Sc$_3$GaC (scandium gallium carbide) (space group Pm$\bar{3}$m, #221), crystal structure from r2SCAN
functional: HSE06 + Boltzmann transport with a constant mean free path
remark: the same calculation in r2SCAN missed its lab check; its Fermi surface is small, so slight doping could change this greatly
apparent carrier concentration from the magnitude of the mean Hall coefficient at 295 K: 0.0356 ×10²² cm⁻³
ratio of Hall mobility to mean free path (in nm) at 295 K: 7.44 cm²/Vs

Rh$_2$Si (rhodium silicide) (space group Pnma, #62), after r2SCAN structural relaxation, unit cell with b < a < c
functional: r2SCAN + spin-orbit coupling + Boltzmann transport with a constant mean free path
remark: the same calculation in r2SCAN missed its lab check
apparent carrier concentration from the magnitude of the mean Hall coefficient at 295 K: 3.80 ×10²² cm⁻³
ratio of Hall mobility to mean free path (in nm) at 295 K: 1.10 cm²/Vs

Nb2InC MAX phase (space group P63/mmc), r2SCAN structure
functional: PBEsol + Boltzmann transport with a constant mean free path
remark: the same calculation in r2SCAN missed its lab check
apparent carrier concentration from the magnitude of the mean Hall coefficient at 295 K: 4.56 ×10²² cm⁻³
ratio of Hall mobility to mean free path (in nm) at 295 K: 0.931 cm²/Vs

BaPd2Sb2 (space group P4/nmm), r2SCAN structure
functional: r2SCAN + spin-orbit coupling + Boltzmann transport with a constant mean free path
remark: the same calculation in r2SCAN missed its lab check; so anisotropic that a polycrystal's value can lie far from the mean
apparent carrier concentration from the magnitude of the mean Hall coefficient at 295 K: 4.50 ×10²² cm⁻³
ratio of Hall mobility to mean free path (in nm) at 295 K: 0.719 cm²/Vs

intermetallic Li$_2$AuSn$_2$ (space group I4$_1$/amd, #141), crystal structure from r2SCAN
functional: HSE06 + Boltzmann transport with a constant mean free path
remark: the same calculation in r2SCAN missed its lab check
apparent carrier concentration from the magnitude of the mean Hall coefficient at 295 K: 0.989 ×10²² cm⁻³
ratio of Hall mobility to mean free path (in nm) at 295 K: 3.29 cm²/Vs

Lu$_2$Ni$_{12}$P$_7$ (lutetium nickel phosphide) (space group P$\bar{6}$, #174), crystal structure from r2SCAN
functional: LAK + Boltzmann transport with a constant mean free path
remark: the same calculation in r2SCAN missed its lab check; so anisotropic that a polycrystal's value can lie far from the mean
apparent carrier concentration from the magnitude of the mean Hall coefficient at 295 K: 1.44 ×10²² cm⁻³
ratio of Hall mobility to mean free path (in nm) at 295 K: 1.54 cm²/Vs

SrCd2Ga2 (space group I4/mmm), r2SCAN structure
functional: PBEsol + Boltzmann transport with a constant mean free path
remark: the same calculation in r2SCAN missed its lab check
apparent carrier concentration from the magnitude of the mean Hall coefficient at 295 K: 3.59 ×10²² cm⁻³
ratio of Hall mobility to mean free path (in nm) at 295 K: 1.20 cm²/Vs

intermetallic CaPtIn (space group Pnma, #62), after r2SCAN structural relaxation, unit cell with b < a < c
functional: r2SCAN + spin-orbit coupling + Boltzmann transport with a constant mean free path
remark: the same calculation in r2SCAN missed its lab check; so anisotropic that a polycrystal's value can lie far from the mean
apparent carrier concentration from the magnitude of the mean Hall coefficient at 295 K: 4.67 ×10²² cm⁻³
ratio of Hall mobility to mean free path (in nm) at 295 K: 0.721 cm²/Vs

Ir2P (space group Fm-3m), r2SCAN structure
functional: r2SCAN + Boltzmann transport with a constant mean free path
remark: this method missed its lab check; the lattice has imaginary phonons at 295 K in one or more functionals
apparent carrier concentration from the magnitude of the mean Hall coefficient at 295 K: 2.77 ×10²² cm⁻³
ratio of Hall mobility to mean free path (in nm) at 295 K: 2.45 cm²/Vs

B2 HfRh, crystal structure from r2SCAN
functional: HSE06 + Boltzmann transport with a constant mean free path
remark: the same calculation in r2SCAN missed its lab check; the lattice has imaginary phonons at 295 K in one or more functionals
apparent carrier concentration from the magnitude of the mean Hall coefficient at 295 K: 8.09 ×10²² cm⁻³
ratio of Hall mobility to mean free path (in nm) at 295 K: 1.22 cm²/Vs

Rh$_3$InPbS$_2$ (rhodium indium lead sulfide) (space group R$\bar{3}$m, #166), crystal structure from r2SCAN
functional: LAK + Boltzmann transport with a constant mean free path
remark: the same calculation in r2SCAN missed its lab check; so anisotropic that a polycrystal's value can lie far from the mean
apparent carrier concentration from the magnitude of the mean Hall coefficient at 295 K: 0.559 ×10²² cm⁻³
ratio of Hall mobility to mean free path (in nm) at 295 K: 2.42 cm²/Vs

I (space group Immm, #71), r2SCAN-optimized geometry with lattice parameters a < b < c
functional: r2SCAN + Boltzmann transport with a constant mean free path
remark: this method missed its lab check; without dispersion, so weakly bound layers or chains may lie too far apart; the lattice has imaginary phonons at 295 K in one or more functionals; so anisotropic that a polycrystal's value can lie far from the mean; numerically unsure, as it hardly conducts in one direction
apparent carrier concentration from the magnitude of the mean Hall coefficient at 295 K: 1.23 ×10²² cm⁻³

CaCu5-type YCu$_5$, crystal structure from r2SCAN
functional: r2SCAN + Boltzmann transport with a constant mean free path
remark: this method missed its lab check; so anisotropic that a polycrystal's value can lie far from the mean
apparent carrier concentration from the magnitude of the mean Hall coefficient at 295 K: 4.20 ×10²² cm⁻³
ratio of Hall mobility to mean free path (in nm) at 295 K: 1.55 cm²/Vs

ordered Mg$_{0.75}$Hg$_{0.25}$ (space group P6$_3$/mmc, #194), crystal structure from r2SCAN
functional: r2SCAN + Boltzmann transport with a constant mean free path
remark: this method missed its lab check
apparent carrier concentration from the magnitude of the mean Hall coefficient at 295 K: 1.17 ×10²² cm⁻³
ratio of Hall mobility to mean free path (in nm) at 295 K: 2.67 cm²/Vs

HfRuGe (hafnium ruthenium germanide) (space group P$\bar{6}$2m, #189), crystal structure from r2SCAN
functional: LAK + Boltzmann transport with a constant mean free path
remark: the same calculation in r2SCAN missed its lab check; so anisotropic that a polycrystal's value can lie far from the mean
apparent carrier concentration from the magnitude of the mean Hall coefficient at 295 K: 0.714 ×10²² cm⁻³

monoclinic WP$_2$, r²SCAN geometry, b < c < a setting
functional: r2SCAN + spin-orbit coupling + Boltzmann transport with a constant mean free path
remark: the same calculation in r2SCAN missed its lab check; so anisotropic that a polycrystal's value can lie far from the mean
apparent carrier concentration from the magnitude of the mean Hall coefficient at 295 K: 1.38 ×10²² cm⁻³
ratio of Hall mobility to mean free path (in nm) at 295 K: 1.56 cm²/Vs

PdBi2 (space group I4/mmm), r2SCAN structure
functional: LAK + Boltzmann transport with a constant mean free path
remark: the same calculation in r2SCAN missed its lab check; without dispersion, so weakly bound layers or chains may lie too far apart; the lattice has imaginary phonons at 295 K in one or more functionals
apparent carrier concentration from the magnitude of the mean Hall coefficient at 295 K: 2.48 ×10²² cm⁻³
ratio of Hall mobility to mean free path (in nm) at 295 K: 2.01 cm²/Vs

intermetallic YNiGa$_4$ (space group Cmcm, #63), at the r2SCAN equilibrium geometry, lattice constants ordered a < c < b
functional: LAK + Boltzmann transport with a constant mean free path
remark: the same calculation in r2SCAN missed its lab check
apparent carrier concentration from the magnitude of the mean Hall coefficient at 295 K: 2.57 ×10²² cm⁻³
ratio of Hall mobility to mean free path (in nm) at 295 K: 1.52 cm²/Vs

ScIr$_3$B (scandium iridium boride) (space group Pm$\bar{3}$m, #221), crystal structure from r2SCAN
functional: r2SCAN + Boltzmann transport with a constant mean free path
remark: this method missed its lab check
apparent carrier concentration from the magnitude of the mean Hall coefficient at 295 K: 16.6 ×10²² cm⁻³
ratio of Hall mobility to mean free path (in nm) at 295 K: 0.268 cm²/Vs

YNi$_{12}$B$_6$ (yttrium nickel boride) (space group R$\bar{3}$m, #166), crystal structure from r2SCAN
functional: LAK + Boltzmann transport with a constant mean free path
remark: the same calculation in r2SCAN missed its lab check
apparent carrier concentration from the magnitude of the mean Hall coefficient at 295 K: 23.0 ×10²² cm⁻³
ratio of Hall mobility to mean free path (in nm) at 295 K: 0.198 cm²/Vs

Mg (space group Im$\bar{3}$m, #229), crystal structure from r2SCAN
functional: HSE06 + Boltzmann transport with a constant mean free path
remark: the same calculation in r2SCAN missed its lab check; the lattice has imaginary phonons at 295 K in one or more functionals
apparent carrier concentration from the magnitude of the mean Hall coefficient at 295 K: 10.3 ×10²² cm⁻³
ratio of Hall mobility to mean free path (in nm) at 295 K: 0.702 cm²/Vs

Heusler Ni$_2$VGa, crystal structure from r2SCAN
functional: r2SCAN + Boltzmann transport with a constant mean free path
remark: this method missed its lab check; the lattice has imaginary phonons at 295 K in one or more functionals
apparent carrier concentration from the magnitude of the mean Hall coefficient at 295 K: 2.42 ×10²² cm⁻³
ratio of Hall mobility to mean free path (in nm) at 295 K: 2.31 cm²/Vs

CaCu4Al8 (space group I4/mmm), r2SCAN structure
functional: LAK + Boltzmann transport with a constant mean free path
remark: the same calculation in r2SCAN missed its lab check
apparent carrier concentration from the magnitude of the mean Hall coefficient at 295 K: 1.69 ×10²² cm⁻³
ratio of Hall mobility to mean free path (in nm) at 295 K: 1.95 cm²/Vs

intermetallic SrAg$_2$ (space group Imma, #74), r2SCAN-optimized geometry with lattice parameters a < b < c
functional: r2SCAN + Boltzmann transport with a constant mean free path
remark: this method missed its lab check
apparent carrier concentration from the magnitude of the mean Hall coefficient at 295 K: 1.78 ×10²² cm⁻³
ratio of Hall mobility to mean free path (in nm) at 295 K: 1.89 cm²/Vs

intermetallic Ca$_7$Ni$_4$Sn$_{13}$ (space group P4/m, #83), crystal structure from r2SCAN
functional: HSE06 + Boltzmann transport with a constant mean free path
remark: the same calculation in r2SCAN missed its lab check; so anisotropic that a polycrystal's value can lie far from the mean
apparent carrier concentration from the magnitude of the mean Hall coefficient at 295 K: 0.424 ×10²² cm⁻³
ratio of Hall mobility to mean free path (in nm) at 295 K: 5.09 cm²/Vs

β-MgPd$_3$ (space group Pm$\bar{3}$m, #221), crystal structure from r2SCAN
functional: PBEsol + Boltzmann transport with a constant mean free path
remark: the same calculation in r2SCAN missed its lab check
apparent carrier concentration from the magnitude of the mean Hall coefficient at 295 K: 37.4 ×10²² cm⁻³
ratio of Hall mobility to mean free path (in nm) at 295 K: 0.216 cm²/Vs

LaOsGe$_3$ (lanthanum osmium germanide) (space group I4mm, #107), crystal structure from r2SCAN
functional: HSE06 + Boltzmann transport with a constant mean free path
remark: the same calculation in r2SCAN missed its lab check
apparent carrier concentration from the magnitude of the mean Hall coefficient at 295 K: 6.21 ×10²² cm⁻³
ratio of Hall mobility to mean free path (in nm) at 295 K: 0.490 cm²/Vs

intermetallic Ba$_3$Pt$_4$Al$_4$ (space group Cmcm, #63), after r2SCAN structural relaxation, unit cell with b < a < c
functional: LAK + Boltzmann transport with a constant mean free path
remark: the same calculation in r2SCAN missed its lab check
apparent carrier concentration from the magnitude of the mean Hall coefficient at 295 K: 2.01 ×10²² cm⁻³
ratio of Hall mobility to mean free path (in nm) at 295 K: 1.10 cm²/Vs

LaRhSi$_3$ (lanthanum rhodium silicide) (space group I4mm, #107), crystal structure from r2SCAN
functional: LAK + Boltzmann transport with a constant mean free path
remark: the same calculation in r2SCAN missed its lab check
apparent carrier concentration from the magnitude of the mean Hall coefficient at 295 K: 6.10 ×10²² cm⁻³
ratio of Hall mobility to mean free path (in nm) at 295 K: 0.597 cm²/Vs

YRh$_2$B$_2$C (space group I4/mmm, #139), crystal structure from r2SCAN
functional: LAK + Boltzmann transport with a constant mean free path
remark: the same calculation in r2SCAN missed its lab check
apparent carrier concentration from the magnitude of the mean Hall coefficient at 295 K: 2.38 ×10²² cm⁻³
ratio of Hall mobility to mean free path (in nm) at 295 K: 1.89 cm²/Vs

Pt3Si (space group Pnma), r2SCAN structure, axes c < a < b
functional: r2SCAN + spin-orbit coupling + Boltzmann transport with a constant mean free path
remark: the same calculation in r2SCAN missed its lab check
apparent carrier concentration from the magnitude of the mean Hall coefficient at 295 K: 1.44 ×10²² cm⁻³
ratio of Hall mobility to mean free path (in nm) at 295 K: 1.16 cm²/Vs

intermetallic YPt$_2$Sn (space group P6$_3$/mmc, #194), crystal structure from r2SCAN
functional: r2SCAN + spin-orbit coupling + Boltzmann transport with a constant mean free path
remark: the same calculation in r2SCAN missed its lab check; so anisotropic that a polycrystal's value can lie far from the mean
apparent carrier concentration from the magnitude of the mean Hall coefficient at 295 K: 1.89 ×10²² cm⁻³
ratio of Hall mobility to mean free path (in nm) at 295 K: 2.08 cm²/Vs